{"compound": "Na2MnZr2Te6", "space_group": "C2/m", "method": "r2SCAN+rVV10", "average Na Bader charge [e]": 0.85, "average Mn Bader charge [e]": 1.03, "average Zr Bader charge [e]": 1.84, "average Te Bader charge [e]": -1.07}
{"compound": "monoclinic Pt₂Sc₄Zn₅", "space_group": "P2/m", "method": "r²SCAN", "average Sc Bader charge [e]": 1.55, "average Pt Bader charge [e]": -1.67, "average Zn Bader charge [e]": -0.57}
{"compound": "Rb2UBrCl6", "space_group": "P1", "method": "r2SCAN+U", "average Rb Bader charge [e]": 0.89, "average U Bader charge [e]": 2.53, "average Br Bader charge [e]": -0.81, "average Cl Bader charge [e]": -0.58}
{"compound": "C4H8N2O", "space_group": "P21/c", "method": "r2SCAN+rVV10", "average C Bader charge [e]": 0.76, "average H Bader charge [e]": 0.10, "average O Bader charge [e]": -1.30, "average N Bader charge [e]": -1.28}
{"compound": "bcc elemental mercury", "method": "r²SCAN", "average Hg Bader charge [e]": 0.00}
{"compound": "ilmenite-type zinc metagermanate", "method": "r²SCAN", "average Zn Bader charge [e]": 1.39, "average Ge Bader charge [e]": 2.52, "average O Bader charge [e]": -1.30}
{"compound": "monoclinic Cl₆Rb₂TlY", "space_group": "P2₁/c", "method": "r2SCAN+rVV10", "average Rb Bader charge [e]": 0.87, "average Tl Bader charge [e]": 0.75, "average Y Bader charge [e]": 2.18, "average Cl Bader charge [e]": -0.78}
{"compound": "monoclinic I₄LiRh", "space_group": "C2/m", "method": "r2SCAN+rVV10", "average Li Bader charge [e]": 0.89, "average Rh Bader charge [e]": 0.31, "average I Bader charge [e]": -0.30}
{"compound": "monoclinic IrO₉Se₃", "space_group": "Cc", "method": "r2SCAN+rVV10", "average Ir Bader charge [e]": 2.21, "average Se Bader charge [e]": 2.11, "average O Bader charge [e]": -0.95}
{"compound": "monoclinic Gd₂LiMoO₆", "space_group": "C2/m", "method": "r2SCAN+U", "average Li Bader charge [e]": 0.90, "average Gd Bader charge [e]": 2.16, "average Mo Bader charge [e]": 2.61, "average O Bader charge [e]": -1.31}
{"compound": "triclinic C₁₀H₁₀O₄", "space_group": "P1̄", "method": "r2SCAN+rVV10", "average C Bader charge [e]": 0.35, "average H Bader charge [e]": 0.14, "average O Bader charge [e]": -1.22}
{"compound": "monoclinic Ga₄Sc₃Zn₂", "space_group": "C2/m", "method": "r²SCAN", "average Sc Bader charge [e]": 1.45, "average Zn Bader charge [e]": -0.56, "average Ga Bader charge [e]": -0.81}
{"compound": "Ta2V3B6", "space_group": "Cmmm", "method": "r²SCAN", "average Ta Bader charge [e]": 1.15, "average V Bader charge [e]": 1.14, "average B Bader charge [e]": -0.95}
{"compound": "cubic AlFeNiSc", "space_group": "F4̄3m", "method": "r²SCAN", "average Sc Bader charge [e]": 1.45, "average Fe Bader charge [e]": -1.02, "average Ni Bader charge [e]": -1.41, "average Al Bader charge [e]": 0.98}
{"compound": "Ca3Ga2Si", "space_group": "Pnma", "method": "r²SCAN", "average Ca Bader charge [e]": 1.33, "average Ga Bader charge [e]": -1.36, "average Si Bader charge [e]": -1.28}
{"compound": "orthorhombic Nb₄PdTa₃", "space_group": "Pmmm", "method": "r²SCAN", "average Ta Bader charge [e]": -0.04, "average Nb Bader charge [e]": 0.34, "average Pd Bader charge [e]": -1.24}
{"compound": "C6H2Cl4", "space_group": "P21/c", "method": "r2SCAN+rVV10", "average C Bader charge [e]": 0.09, "average H Bader charge [e]": 0.13, "average Cl Bader charge [e]": -0.20}
{"compound": "tetragonal Ba₂Cu₃O₆Tm", "space_group": "P4/mmm", "method": "r2SCAN+U", "average Ba Bader charge [e]": 1.53, "average Tm Bader charge [e]": 2.22, "average Cu Bader charge [e]": 0.86, "average O Bader charge [e]": -1.31}
{"compound": "Sc5Au2Si2", "space_group": "Cmce", "method": "r²SCAN", "average Sc Bader charge [e]": 1.55, "average Au Bader charge [e]": -1.96, "average Si Bader charge [e]": -1.92}
{"compound": "orthorhombic CrCuK₂Se₄", "space_group": "Fddd", "method": "r2SCAN+rVV10", "average K Bader charge [e]": 0.82, "average Cu Bader charge [e]": 0.41, "average Cr Bader charge [e]": 1.14, "average Se Bader charge [e]": -0.80}
{"compound": "tetragonal CeCo₂Si₂", "space_group": "I4/mmm", "method": "r²SCAN", "average Ce Bader charge [e]": 1.53, "average Co Bader charge [e]": -0.56, "average Si Bader charge [e]": -0.20}
{"compound": "orthorhombic AuGa₃Nb₁₂", "space_group": "Pmmm", "method": "r²SCAN", "average Nb Bader charge [e]": 0.37, "average Au Bader charge [e]": -1.77, "average Ga Bader charge [e]": -0.89}
{"compound": "orthorhombic Ga₅LaPt₃", "space_group": "Pnma", "method": "r²SCAN", "average La Bader charge [e]": 1.64, "average Pt Bader charge [e]": -1.40, "average Ga Bader charge [e]": 0.51}
{"compound": "tetragonal CaLaMo₂O₈", "space_group": "I4̄", "method": "r2SCAN+U", "average Ca Bader charge [e]": 1.67, "average La Bader charge [e]": 2.25, "average Mo Bader charge [e]": 2.67, "average O Bader charge [e]": -1.16}